Computed values

formula; system; theory; remark; EB, positive when bound, relative to interstitial H 4.5 Å deep in amorphous Al2O3, EF at the centre of the amorphous InGaZn4O7 gap [eV]
an O vacancy with added H near the interface of amorphous Al2O3 on amorphous InGaZn4O7; 0.4 Å into the amorphous Al2O3 from interface 2; r²SCAN; "one site in one model; a nearby site is lower; a lower state of another sort isn't counted; includes a wider rearrangement of the stack; an unsure charge correction; a lower structure may be missing; the passivant doesn't stay bonded at the defect; binding against interstitial H probably comes from the glass's unlike sites, not an attraction; not checked against measurements"; 0.14